Calculated properties

We ran rev-vdW-DF2+U on trigonal Cu2InScO4 (space group P-3m1, no. 164) and found that its volume is 13 Å^3/atom. We ran rVV10 on monoclinic ordered W0.5Mo0.5Te2 (space group P21/m, no. 11) (+2.4% biaxial strain in the (001) plane) and found that its volume is 27 Å^3/atom.